First-principles data

In experiments on CsHSO4 (P21/c), the formation enthalpy is -1158.1 kJ/mol (298 K). We ran r2SCAN+rVV10 on cesium hydrogen sulfate (space group P2_1/m, #11) and found that its enthalpy of formation is -1.71 eV per atom.
We ran r2SCAN meta-GGA on CaAu (space group Cmcm, #63) and found that its enthalpy of formation is -0.85 eV per atom.
We ran r2SCAN meta-GGA on MgAu2Al (space group Fm-3m, #225) and found that its enthalpy of formation is -0.48 eV per atom.
We ran r2SCAN meta-GGA on NbO(PO4) (space group C2/m) and found that its enthalpy of formation is -2.65 eV per atom.
When CaIrAl (space group Cmcm, #63) is calculated with r2SCAN meta-GGA, the enthalpy of formation is -0.72 eV per atom.
When CuSi4P3 (space group Pmm2, #25) is calculated with r2SCAN meta-GGA, the enthalpy of formation is -0.19 eV per atom.
When KAuPo2 (space group P4/mbm) is calculated with r2SCAN+rVV10, the enthalpy of formation is -0.43 eV per atom.
We ran r2SCAN meta-GGA on Sr3HgTa2O9 (space group P-3m1, #164) and found that its enthalpy of formation is -2.82 eV per atom.